Calculated properties

According to HSE06 hybrid DFT, Be3AlPSe3 (space group R3m) has a heat of formation of -0.85 eV atom⁻¹.
According to r2SCAN meta-GGA, Ca2Th4P5 (space group R-3m) has a heat of formation of -1.55 eV atom⁻¹.